With PET-MAD-S 1.6+D3(BJ) (machine-learned potential), we obtain for GaAl2NP2 [P3m1] a ΔE<sub>f</sub> of -0.59 eV/atom.

With PBEsol, we obtain for Ni<sub>3</sub>Mn<sub>3</sub>SbP<sub>2</sub> [P-6, no. 174] (remark: doubtful: it includes the strain energy of another functional's geometry) a ΔE<sub>f</sub> of -0.39 eV/atom.